Computed values

[r2SCAN+rVV10 with HSE06 band edges] I-42d MgGeAs2(110) on Ia-3 La2O3(110): hole barrier from the film into the substrate = 2.45 eV, electron barrier from the substrate into the film = -0.94 eV
[r2SCAN+rVV10 with HSE06 band edges] film of rock-salt NiO(100) on cubic GaSb(100): hole barrier from the film into the substrate = -2.45 eV, electron barrier from the substrate into the film = 1.57 eV